Calculated properties

orthorhombic MgO4Y2 (Cmc21) | r2SCAN | net magnetic moment μ 0.00 Bohr magnetons per atom